First-principles data

RhSi2 [Fm-3m, No. 225] was studied in r2SCAN meta-GGA, where its elastic tensor component C44 equals 30.04 GPa, its Poisson's ratio (Voigt–Reuss–Hill average) equals 0.449, its longitudinal sound velocity vl (polycrystalline) equals 5.794 km s⁻¹, its polycrystalline transverse sound velocity equals 1.756 km s⁻¹ and its θD from the mean sound velocity equals 241.6 K.

Within rVV10, CS2 [Pnma, No. 62] is found to have an effective mass of electrons of 1.31 m₀.